First-principles data

Formula, Theory, Remark, Result, experiment
bilayer with PtSe₂ on top of PtTe₂, HSE06 with r2SCAN's spin-orbit shift, -, calculated lower sheet's gap 0.646 eV; calculated upper sheet's gap 1.74 eV, -
P63mc ZnS(10-10) on P4mm PbTiO3(100), r2SCAN+rVV10, -, work of separation 0.881 J/m²; shortest distance across 1.99 Å; interface dipole 1.20 eV, -
bilayer with WSeS on top of SnS₂, HSE06 with r2SCAN's spin-orbit shift, -, calculated lower sheet's gap 2.46 eV; calculated upper sheet's gap 1.90 eV, -
"RuAl(100) [Pm3̄m]/SrZn₂P₂(0001) [P3̄m1] interface, fit 2", r2SCAN+rVV10, this method failed a lab check: work of separation, work of separation 3.71 J/m², -
Cu₃V on a-ZrO₂, DFT (r2SCAN), a learned potential made the glass, work function of the parted electrode 4.10 eV; unrelaxed work of separation 1.55 J/m², -
bilayer with AlOCl on top of GeI₂, r2SCAN+rVV10 with HSE06 band edges, -, electron barrier from the lower sheet into the upper 2.19 eV, -
P63/mmc Cr2AlC(10-10) on C2/m BaBiO3(010), r2SCAN+rVV10 with HSE06 band edges, this method failed a lab check: a barrier's change between two metals on one substrate, electron barrier -0.110 eV; hole barrier 0.698 eV, -
Zr(101̄0) [P6₃/mmc]/SrZn₂As₂(101̄1) [P3̄m1] interface, r2SCAN+rVV10, -, shortest distance across 2.79 Å; interface dipole 0.890 eV, -
SiC(110) [F4̄3m]/Ga₂O₃(100) [C2/m] heterojunction, r2SCAN+rVV10 with HSE06 band edges, -, valence offset (film less substrate) 3.04 eV; conduction offset (film less substrate) 1.10 eV, "the interface of SiC with Ga2O3 (amorphous): valence band offset = 2.8 eV (SiC's edge is the higher, amorphous Ga2O3 with 6H-SiC, by PVD, XPS Kraut method), conduction band offset = 0.89 eV (SiC's edge is the higher, amorphous Ga2O3 with 6H-SiC, by PVD, XPS Kraut method)"
"NdB₆(111) [Pm3̄m]/YPd₃(100) [Pm3̄m] interface, fit 3", r2SCAN+rVV10, -, work of separation 2.72 J/m²; shortest distance across 2.09 Å; contact potential -0.583 eV, -
BaGeF₆(011̄2) [R3̄m]/GaAsO₄(011̄2) [P3₁21] interface, r2SCAN+rVV10, -, work of separation 0.681 J/m²; shortest distance across 1.87 Å; interface dipole -1.44 eV, -
Te(101̄0) [P3₁21]/In₆S₇(001) [P2₁/m] heterojunction, r2SCAN+rVV10 with HSE06 band edges, -, valence offset (film less substrate) 0.519 eV; conduction offset (film less substrate) 0.226 eV, -